DFT results

compound	symmetry	case	theory	remark	result
Pt3IrGe2Si2	Pm, #6	(001) in-plane biaxial strain of +3%, no out-of-plane cell relaxation	PET-MAD-S 1.6 (machine-learned potential)	-	energy relative to the unstrained cell 31.30 meV/atom; mean in-plane stress, positive in tension 10.03 GPa
Pd2Te2SeS	P3m1, #156	ordering with P3m1 symmetry, 12% of pairs unlike	PBE+D3(BJ)	-	calculated band gap 0.0 eV
TiMnLa2O6	P4/mmm, #123	-	CHGNet 0.3.0 (machine-learned potential)	without LO-TO splitting	highest zone-center phonon frequency 701 cm⁻¹
InNi2Ge	Fm-3m, #225	-	RPBE	-	formation energy 0.0 eV per atom